Calculated properties

With DFT (PBEsol), we obtain for Li2LaRhO4 [P2/m] a K_0 of 90 GPa.